Calculated properties

At the r2SCAN+rVV10 level, Ba4O3 [R-3m] shows a net magnetization of 0.0 Bohr magnetons per atom.
At the DFT (r2SCAN) level, Sc3Mg2Zr [P4/mmm] shows a net magnetization of 0.0 Bohr magnetons per atom.